[r2SCAN meta-GGA] Pb3ZrTiSnO9 in Cm: hole eff. mass (directional harmonic avg.) = 0.732 m₀, Pb3Ti2SnO9–Pb3Zr2SnO9 mixing energy (Cm endmembers as reference) = 1.981 meV/atom
[DFT (PBEsol)] AuLaS2 in C2/m: hole eff. mass (directional harmonic avg.) = 0.866 m₀, G_VRH = 10.18 GPa, E_Hill = 28.12 GPa, VRH Poisson's ratio = 0.382, longitudinal sound velocity v_l (polycrystalline) = 2.949 km/s